DFT results

C (space group Fd-3m), interstitial F, neutral, 1 unpaired electron by HSE06 (remark: from a small supercell, whose images affect the defect strongly) => nearest-neighbor F–C distance 1.27 Å, d(F–C) for the 2nd closest C atom 1.56 Å, separation between fluorine and its 3rd closest neighbouring carbon atom 1.89 Å, F–C distance (4th to 5th nearest C atoms) 1.97 Å